Calculated properties

TASK on r2SCAN geometries gives the F-43m GaAs host with carbon incorporated at 1.56% of the gallium lattice positions (3.4×10²⁰ cm⁻³) (periodic charge-neutral doping, pristine r2SCAN lattice constants, SOC not included) (remark: not checked against measurements) a theoretical center of gravity of the in-gap impurity band relative to the valence-band maximum of 1.21 eV, a theoretical E_bottom(in-gap impurity band) − E_V of 0.71 eV, a theoretical high-energy edge of the impurity band in the forbidden gap, measured from the top of the valence band of 1.34 eV, a filling fraction of the dopant-induced band in the gap of 51 %, a projection of the in-gap impurity band onto the C atom of 19 % and a projection of the in-gap impurity band onto the atoms adjacent to C of 32 %.

HSE06 on r2SCAN+rVV10 geometries predicts that In-Nb co-doped m-ZrO2 (P21/c), 3.12 cat% In and 3.12 cat% Nb (no applied stress, one SQS realization with cell contents Zr30InNbO64) (remark: not checked against measurements) has a highest occupied electronic level measured from that of the polar Pca2_1 structure, with energies lined up at the anions of 0.00 eV and a lowest unoccupied level relative to that of the polar Pca21 phase, aligned at the anions of -0.07 eV.

harmonic transition-state theory on RPBE//rev-vdW-DF2 gives AlH2F(ads) → AlHF(ads) + H(ads) on NiAl(110) with mixed Al/Ni termination a log10 k_f(200 °C) in s⁻¹ of 12.6, a log10 k_f(300 °C) in s⁻¹ of 12.7, a log10 k_f(400 °C) in s⁻¹ of 12.8, a log10 of the reverse rate constant in s⁻¹ at 300 °C, per site at unit coverages of 9.9 and a common logarithm of the reaction probability per molecule striking the surface from the gas at 300 °C of 0.0.

r2SCAN gives a vanadium-for-Si substitution in alpha-quartz silicon dioxide (P3_221) (defect charge of +1) (remark: such values missed their lab check; the frozen core may make Si's shifts 10 to 20% too large) an initial-state Si 2p BE shift vs. the perfect crystal (avg. of 4 atoms, 3.2 Å from defect center) of 1.11 eV.

DD-RSH-CAM gives interstitial C in HfO2 (P42/nmc) (remark: a lower state may be missing; this method missed its lab check) a (+4/+2) charge transition level above the VBM of 4.37 eV, a (+4/+2) charge transition level below the CBM of 2.95 eV, a (+2/0) charge transition level above the VBM of 4.79 eV and a (+2/0) charge transition level below the CBM of 2.53 eV.

r2SCAN predicts that the coincidence interface of Cu(111) with Al-terminated α-Al2O3(0001) (commensurate 13:4 interface supercell, rotated 13.9°, Al2O3 strained -4.2%/-4.2%) (remark: not checked against measurements; an idealized interface; the partner is strained, as a thick film wouldn't be) has a work of cleaving inside the Cu, leaving its interfacial layer attached of 2.87 J/m^2.

LAK on r2SCAN geometries gives an O atom (neighbours Ga at 1.83 Å (which has 4 O), Ga at 1.84 Å (3 O), Zn at 2.07 Å (5 O); 3.01 Å from the defect) at an O vacancy (charge +1; the missing O was bonded to 3 Ga; nearest metals Ga at 1.8 Å, Ga at 1.8 Å, Ga at 2.6 Å, Ga at 3.5 Å and Ga at 3.5 Å) in amorphous gallium-zinc oxide (2:1 Ga:Zn) (remark: not checked against measurements; a learned potential made the glass; this form is never the stable one in HSE06) an isotropic component of the ¹⁷O hyperfine tensor of -54.3 MHz, a principal ¹⁷O hyperfine coupling constant of smallest magnitude of -42.9 MHz, a principal ¹⁷O hyperfine coupling constant of intermediate magnitude of -43.3 MHz and a largest-magnitude principal value of the ¹⁷O hyperfine tensor of -76.8 MHz.

rev-vdW-DF2 gives adsorbed cyclo[C(CH2CH3)CH2CH2CH2CH] on the Si-terminated CoSi2(111) surface (remark: this method missed its lab check) an E_ads (negative if bound) of -0.72 eV and a formation energy relative to CH4(g) and H2(g) of 5.16 eV.

ωB97M-V//ωB97X-D3(BJ) predicts that gaseous WHF⁺ (cation of: fluorohydridotungsten) has a ground state multiplicity M of 4.

r2SCAN+rVV10 predicts that the reaction Ru(dmbd)(CO)3 → Ru(dmbd)(CO)2* + CO* (Ru(dmbd)(CO)3 = tricarbonyl(2,3-dimethylbutadiene)ruthenium) on clean platinum (111) surface (simulation cell cross-section 1.07 nm²) (remark: not checked against measurements; its electronic state is in doubt) has a ΔE_rxn (separated reactants → adsorbed products, surface annealed) of -4.29 eV.

PBE0-D3(BJ)//ωB97X-D3(BJ) gives the NbF4(PH3) + F channel of gas-phase NbF5(PH3) dissociation (remark: not checked against measurements) a bond dissociation energy at 0 K of 5.17 eV.

HISS gives an O_3≡Si• defect near the SiO2/Si(001) interface (model 2) (2.6 Å into the amorphous SiO2 from interface 1, total charge 0, reaction: Si• + HF → Si-F + H) (remark: one path at one site in one model; the released atom ends up bonded, not free; may include a change elsewhere in the stack; the reactants have a lower arrangement; not checked against measurements) a forward barrier height of 0.43 eV.

PBEsol predicts that Ca/F co-substituted rutile TiO2 (1 Ti-site Ca and 2 O-site F per 8 f.u.) (lowest-energy arrangement identified, unstressed, P1, a ≤ b in the ideal rutile setting, single-domain constant-strain response at 0 K) (remark: the same calculation in r2SCAN+rVV10 missed its lab check; the cell is polar, so this may be a frozen ferroelectric's response; undoped rutile TiO2 comes out much too soft) has a mean static relative permittivity of 70.6, a static dielectric tensor component ε_aa of 70.3, a static permittivity in the b direction of 66.0 and a static permittivity parallel to the c axis of 75.6.

r2SCAN+rVV10//rev-vdW-DF2 predicts that the reaction Ta(N(CH3)2)3(NH2)* → Ta(N(CH3)2)3* + NH2* on N-terminated ε-TaN(10-11) (remark: the same calculation in rev-vdW-DF2 missed its lab check; a much lower path may exist) has a transition-state energy relative to the adsorbed reactant of 1.44 eV.

harmonic transition-state theory on rev-vdW-DF2 gives the reaction C2H2* + O* → CHC* + OH* on Ir(111) (remark: this method missed its lab check on barriers) a log₁₀(k_1/s⁻¹), forward step, per site with θ = 1 for each adsorbed reactant, T = 200 °C of -3.7, a log₁₀(k_1/s⁻¹), forward step, per site with θ = 1 for each adsorbed reactant, T = 300 °C of -0.7, a log₁₀(k_1/s⁻¹), forward step, per site with θ = 1 for each adsorbed reactant, T = 400 °C of 1.4 and a log10 of the reverse rate constant in s⁻¹ at 300 °C, per site at unit coverages of 5.6.

r2SCAN gives interstitial H (charge 0; as H on metal; nearest metals Zn at 1.7 Å, Zn at 1.7 Å, Ga at 3.0 Å, Zn at 3.3 Å and In at 3.4 Å) in a-InGaZnO4 at a low density of 5.53 g/cm³ (remark: not checked against measurements; a learned potential made the glass; the structure isn't a minimum in HSE06; this form is never the stable one in HSE06) a standard deviation σ of the entire In, Ga and H hyperfine pattern in ESR of 11.5 mT, a standard deviation of the full EPR spectrum due to In, Ga and H hyperfine splittings excluding the largest-contributing nucleus of 4.4 mT and a spin participation ratio (as a fraction of a cell of about 170 atoms) of 0.058.

r2SCAN predicts that Sc-substituted polar orthorhombic Hf0.5Zr0.5O2 with Sc on 6.25% of cation sites and 1.56% of the O sites vacant to compensate it ((111) thin film under -1% epitaxial strain, equal biaxial, one Hf15Zr15Sc2O63 SQS supercell, single-domain, Cartesian 1 along the longest lattice vector of the polar cell, 3 along +P with fluorite as the zero of polarization) (remark: not checked against measurements) has a piezoelectric stress constant e33 of -1.22 C/m², a piezoelectric stress constant e31 of -1.24 C/m², a piezoelectric stress constant e32 of -1.48 C/m², a piezoelectric stress constant e15 of -0.18 C/m² and a piezoelectric stress constant e24 of 0.68 C/m².

r2SCAN predicts that an ordered alloy formed by replacing 1 out of every 8 Al atoms with Ge in aluminum nitride (AlN) (P6_3mc) (wurtzite-type, uncharged Al7GeN8 cell in space group P3m1, [0001] tensile loading with all other stresses relaxed to zero) (remark: run without spin, though a magnetic state lies lower at the highest stress) has a volumetric strain at a tensile strain of 13.8% of 9.6 %, a volumetric strain at a tensile strain of 14.4% of 10.3 % and a volumetric strain at a tensile strain of 14.7% of 11.6 %.

RPBE//r2SCAN+rVV10 gives the reaction Al* + 3 F* + 3 Ga(NMe2)3(g) → Al vacancy + Al(NMe2)3(g) + 3 GaF(NMe2)2(g) at a top Al atom (originally bonded to 5 F) on α-AlF3(01-12) at its fivefold site (1.92 nm² cell) (remark: r2SCAN+rVV10 missed its lab check on which materials etch) a ΔE_rxn per atom removed (overall reaction) of 3.89 eV.

LDA predicts that a 5-layer stack of WSe2 in AbA CaC BcB CaC AcA stacking (sites lettered from the bottom, anions in capitals) (remark: not checked against measurements) has an a (fixed at the monolayer value) of 3.252 Å, an electrostatic potential offset between vacuum plateaus (top minus bottom) of 66.6 mV and an out-of-plane 2D polarization (positive upward) of 0.590 pC/m.

transition-state theory on optB88-vdW//r2SCAN+rVV10 gives (cyclopentadienyl)trimethoxohafnium adsorbed on amorphous Al2O3 with 7.2 OH per nm² (1.11 nm² cell, gas at 10 Pa) (remark: not checked against measurements; one patch of a glass that a learned potential made; the slab has a lower form) a log10 of the equilibrium fractional coverage of the molecular (non-dissociated) precursor state at 250 °C, ignoring its reactions of -0.9.

r2SCAN gives monoclinic (P21/c) ZrO2 with Ba on 3.12% of the cation sites and compensating vacancies on 1.56% of the O sites (clamped to the polar phase's (001) plane at +2% biaxial strain, in its own lowest orientation, one quasi-random Zr31BaO63 cell) (remark: not checked against measurements) an energy relative to the polar orthorhombic Pca2_1 film of -59.2 meV per formula unit.

PBEsol gives t-phase Hf0.5Zr0.5O2 (P42/nmc) with 9.38% Cd (cation-site basis) and 4.69% compensating O vacancies (O-site basis) (no applied stress, one SQS realization with cell contents Zr15Hf14Cd3O61) (remark: the same calculation in r2SCAN+rVV10 missed its lab check; the tetragonal cell is distorted, and is tetragonal only on average; the cell is held, and may deform if free) a mean static dielectric constant at fixed strain of 31.0, a lowest principal static κ at fixed strain of 25.6, a middle eigenvalue of the static dielectric tensor at fixed strain of 31.7 and a maximum principal static dielectric constant, strain-clamped of 35.6.

rev-vdW-DF2 gives a coplanar Se vacancy pair on neighbouring sites in free-standing 1T-HfSe2 monolayer (remark: depends on the cell's size; not checked against measurements) a neutral defect formation energy relative to bulk Se of 5.70 eV, a neutral defect formation energy (Hf-rich) of 1.87 eV and a neutral defect formation energy (Se-rich) of 5.70 eV.

r2SCAN gives a Pb-for-Ge substitution (Pb_Ge) in rutile germania a QTAIM charge of the Pb atom with the defect in the 0 charge state of 2.34 e.

B2GP-PLYP-D3(BJ)//ωB97X-D3(BJ) predicts that the gas-phase dissociative electron attachment e⁻ + ScCl2(NEtMe) → ScCl2 + NEtMe⁻ (remark: not checked against measurements) has a thermochemical threshold at 0 K of 3.52 eV.

rev-vdW-DF2//PBE0-D3(BJ) predicts that the gas-phase reaction Al(iPr-amd)Cl2 → Al(CH3)Cl2 + CH3CH(CH3)NCNCH(CH3)CH3 (iPr-amd: N,N'-diisopropylacetamidinate) (remark: not checked against measurements) has a molar enthalpy of reaction at 298 K of 261.6 kJ/mol.

RPBE gives the Σ51 (117)[1-10] symmetric tilt grain boundary in bcc W (remark: the same calculation in r2SCAN missed its lab check) a GB energy of 2.407 J/m^2.

ωB97X-D3(BJ) predicts that the reaction HfI4(g) + SiH3N(CH3)2(g) → Hf(N(CH3)2)I3(g) + SiH3I(g) (ligand exchange) has a Hf–I bond distance (reacting bond, first reactant) of 2.64 Å, a MBO(Hf–I) for the reacting bond in the first reactant of 1.26, a q_Hirshfeld(Hf) in the first reactant of 0.39 e, a reacting Si-N bond distance in reactant 2 of 1.72 Å, a MBO(Si–N) for the reacting bond in the second reactant of 1.11 and a Hirshfeld charge of the silicon atom in the second reactant of 0.34 e.

PBEsol ΔSCF on r2SCAN geometries predicts that the C-O pair (C_B–O_N) in boron nitride (BN) (F-43m) (charge 0, atom: N with 1 C at 1.46 Å and 3 B at 1.54 to 1.58 Å, 1.5 Å from the defect) (remark: such values missed their lab check) has a N 1s core-level shift (CLS) referenced to the ideal bulk crystal of 0.75 eV.

B2GP-PLYP-D3(BJ)//ωB97X-D3(BJ) predicts that the gas-phase dissociative ionization e⁻ + GaMe(OiPr) → GaMe + OiPr⁺ (rearranged) + 2 e⁻ (remark: not checked against measurements) has a thermochemical threshold at 0 K of 8.05 eV.

transition-state theory on r2SCAN+rVV10 gives the reaction S-S + HF → S-F + H-S of one molecule with one S-S bond in GeS2 (amorphous) (at one 2.05 Å bond picked as typical, with the attacked S bonded to 1 S and 1 Ge, and the leaving S to 2 S at an angle of 107° to the bond) (remark: not checked against measurements; a learned potential made the glass; other bonds change too; the highest of 2 saddles; a higher saddle may lie on the way; no tunnelling or back reaction) a common logarithm of the preexponential factor A in s⁻¹ (T = 900 °C, zero-point contribution included) of 12.8.